Calculated properties

The (112̄0) face of CdFPZn (space group P6̄m2) (6.1 Å thin film) was studied in revPBE, where its computed bandgap energy equals 1.26 eV.
Within PBE, the (010) surface of GaAlO3 (space group Cc) (8.4 Å film) (remark: doubtful: it includes the strain energy of another functional's geometry) is found to have a surface energy per unit area of 1.09 J/m².
Within HSE03, HfS₂Se₂Sn (space group Pm) is found to have a computed bandgap energy of 0.00 eV.
The (100) face of TiSi2-type titanium digermanide (7.6 Å thin film) was studied in PBE, where its work function equals 4.15 eV.
Within PBE, AuCoSe₄ (space group P2₁/c) is found to have a computed bandgap energy of 0.00 eV.
Within HSEsol, SSb₂Te₂ (space group P3m1) is found to have a computed occupied-unoccupied gap of 0.102 eV.
Within PBE+rVV10L, the (001) surface of In (space group I4/mmm) (13.9 Å film) (remark: doubtful: it includes the strain energy of another functional's geometry) is found to have a surface energy per unit area of 0.53 J/m². As measured, In (I4/mmm) has a mean surface energy of 0.63 J/m² (generally measured just below the melting point).
Within PBE, the (110) surface of B2 CoFe (space group Pm-3m) (6.0 Å film) is found to have a mean distance to the closest neighbouring atom of 2.424 angstrom, an extent of the slab's atomic coordinates along the surface normal of 4.042 angstrom and a shortest nearest-neighbor distance of 2.385 angstrom.